| Compound | Symmetry | Functional | Result |
|---|---|---|---|
| ilmenite-type TiSnO3 | R-3 | r2SCAN+rVV10 | field gradient Vzz (Ti) 1.20 ×10²¹ V/m²; field gradient's asymmetry (Ti) 0.00; quadrupole coupling size (Ti) 7.16 MHz; highest NQR line (Ti) 1.53 MHz; field gradient Vzz (Sn) -20.7 ×10²¹ V/m²; field gradient's asymmetry (Sn) 0.00 |
| C11H11NO6 | #2 | r2SCAN+rVV10 | field gradient Vzz (N) -4.59 ×10²¹ V/m²; field gradient's asymmetry (N) 0.23; quadrupole coupling size (N) 2.27 MHz; highest NQR line (N) 1.83 MHz |